| compound | functional | valence offset (film less substrate) [eV] | conduction offset (film less substrate) [eV] |
|---|---|---|---|
| CuInS₂(110)/hexagonal Si₃N₄(101̄0) interface | r2SCAN+rVV10 with HSE06 band edges | 1.73 | -2.87 |